First-principles data

| Compound | Symmetry | Case | Theory | Calculated smallest direct gap [eV] |
|---|---|---|---|---|
| tetragonal K₂CdTiO₄ | No. 82 | shear strain of +3.38% between the [001] and [110] directions | GGA-PBEsol | 3.311 |